DFT results

According to HSE, rhombohedral cadmium selenide (space group R3m) (in the unit cell of CdS) has a calculated energy gap of 1.83 eV. Experimentally, unstrained CdSe (phase not stated) has a band gap of 1.73 eV (bulk macrocrystals).